When W in Im-3m (spin-orbit: if heavy) is calculated with the bands' velocities (r²SCAN, with PBEsol's spin-orbit correction), the plasma energy ħω_p calculated with r2SCAN, including any SOC shift is 6.77 eV. When Sc2SbO in Pmmn is calculated with the bands' velocities (r²SCAN, with PBEsol's spin-orbit correction), the plasma energy ħω_p calculated with r2SCAN, including any SOC shift is 3.36 eV. When CuSb3 in R-3m is calculated with the bands' velocities (r²SCAN, with PBEsol's spin-orbit correction), the plasma energy ħω_p calculated with r2SCAN, including any SOC shift is 8.06 eV. We ran the bands' velocities (r²SCAN, with PBEsol's spin-orbit correction) on Sr2Pt3 in Cmce and found that its plasma energy ħω_p calculated with r2SCAN, including any SOC shift is 2.90 eV. We ran the bands' velocities (r²SCAN, with PBEsol's spin-orbit correction) on MgCu2-type ZrW2 and found that its plasma energy ħω_p calculated with r2SCAN, including any SOC shift is 4.49 eV. We ran the bands' velocities (r²SCAN, with PBEsol's spin-orbit correction) on La2Pd6Sb in C2/m and found that its plasma energy ħω_p calculated with r2SCAN, including any SOC shift is 2.93 eV. We ran the bands' velocities (r²SCAN, with PBEsol's spin-orbit correction) on RhPb2 in I4/mcm and found that its plasma energy ħω_p calculated with r2SCAN, including any SOC shift is 3.70 eV. When TaMo2 in I4/mmm is calculated with the bands' velocities (r²SCAN, with PBEsol's spin-orbit correction), the plasma energy ħω_p calculated with r2SCAN, including any SOC shift is 6.75 eV. When ThPdAl3 in I4mm is calculated with the bands' velocities (r²SCAN, with PBEsol's spin-orbit correction), the plasma energy ħω_p calculated with r2SCAN, including any SOC shift is 3.99 eV. We ran the bands' velocities (r²SCAN, with PBEsol's spin-orbit correction) on Hf3C2N in Immm (spin-orbit: if heavy) and found that its plasma energy ħω_p calculated with r2SCAN, including any SOC shift is 5.80 eV. We ran the bands' velocities (r²SCAN, with PBEsol's spin-orbit correction) on In4SbSe3 in I4/mmm and found that its plasma energy ħω_p calculated with r2SCAN, including any SOC shift is 5.43 eV. We ran the bands' velocities (r²SCAN, with PBEsol's spin-orbit correction) on TaFeP in Pnma and found that its plasma energy ħω_p calculated with r2SCAN, including any SOC shift is 1.78 eV. When Hf4N in Pm-3m is calculated with the bands' velocities (r²SCAN, with PBEsol's spin-orbit correction), the plasma energy ħω_p calculated with r2SCAN, including any SOC shift is 3.94 eV. We ran the bands' velocities (r²SCAN, with PBEsol's spin-orbit correction) on HfNb2C3 in P-3m1 and found that its plasma energy ħω_p calculated with r2SCAN, including any SOC shift is 5.29 eV. We ran the bands' velocities (r²SCAN, with PBEsol's spin-orbit correction) on Pd8Sn2Ge in P4/mmm and found that its plasma energy ħω_p calculated with r2SCAN, including any SOC shift is 2.96 eV. We ran the bands' velocities (r²SCAN, with PBEsol's spin-orbit correction) on TaAl2 in Pnma and found that its plasma energy ħω_p calculated with r2SCAN, including any SOC shift is 3.79 eV. We ran the bands' velocities (r²SCAN, with PBEsol's spin-orbit correction) on Ta2Si in I4/mcm and found that its plasma energy ħω_p calculated with r2SCAN, including any SOC shift is 2.92 eV. We ran the bands' velocities (r²SCAN, with PBEsol's spin-orbit correction) on CaHf3N4 in P63/mmc and found that its plasma energy ħω_p calculated with r2SCAN, including any SOC shift is 4.64 eV. We ran the bands' velocities (r²SCAN, with PBEsol's spin-orbit correction) on HfAs in P213 and found that its plasma energy ħω_p calculated with r2SCAN, including any SOC shift is 4.34 eV. We ran the bands' velocities (r²SCAN, with PBEsol's spin-orbit correction) on purple plague (AuAl2) in Fm-3m and found that its plasma energy ħω_p calculated with r2SCAN, including any SOC shift is 7.04 eV. When Lu2CoGe6 in Amm2 is calculated with the bands' velocities (r²SCAN, with PBEsol's spin-orbit correction), the plasma energy ħω_p calculated with r2SCAN, including any SOC shift is 3.96 eV. We ran the bands' velocities (r²SCAN, with PBEsol's spin-orbit correction) on BaZnSn3 in I4mm and found that its plasma energy ħω_p calculated with r2SCAN, including any SOC shift is 5.61 eV. We ran the bands' velocities (r²SCAN, with PBEsol's spin-orbit correction) on SrMg2Au4 in I4/mmm and found that its plasma energy ħω_p calculated with r2SCAN, including any SOC shift is 4.72 eV. When Sc3Ir2In3 in P-62m is calculated with the bands' velocities (r²SCAN, with PBEsol's spin-orbit correction), the plasma energy ħω_p calculated with r2SCAN, including any SOC shift is 4.20 eV. We ran the bands' velocities (r²SCAN, with PBEsol's spin-orbit correction) on ScSn2 in I41/amd and found that its plasma energy ħω_p calculated with r2SCAN, including any SOC shift is 4.21 eV. When Ti2HgN in P63/mmc is calculated with the bands' velocities (r²SCAN, with PBEsol's spin-orbit correction), the plasma energy ħω_p calculated with r2SCAN, including any SOC shift is 4.02 eV. We ran the bands' velocities (r²SCAN, with PBEsol's spin-orbit correction) on W3Si4 in I4/mmm and found that its plasma energy ħω_p calculated with r2SCAN, including any SOC shift is 2.55 eV. When Ti2Ir6B in Fm-3m is calculated with the bands' velocities (r²SCAN, with PBEsol's spin-orbit correction), the plasma energy ħω_p calculated with r2SCAN, including any SOC shift is 4.19 eV. When HfZr5N4 in C2/m is calculated with the bands' velocities (r²SCAN, with PBEsol's spin-orbit correction), the plasma energy ħω_p calculated with r2SCAN, including any SOC shift is 3.38 eV. When Ta4Mo3 in C2/m is calculated with the bands' velocities (r²SCAN, with PBEsol's spin-orbit correction), the plasma energy ħω_p calculated with r2SCAN, including any SOC shift is 6.00 eV. When Cu3SbSe4 in I-42m is calculated with the bands' velocities (r²SCAN, with PBEsol's spin-orbit correction), the plasma energy ħω_p calculated with r2SCAN, including any SOC shift is 1.69 eV. We ran the bands' velocities (r²SCAN, with PBEsol's spin-orbit correction) on HfZrNiP in P21/m and found that its plasma energy ħω_p calculated with r2SCAN, including any SOC shift is 2.93 eV.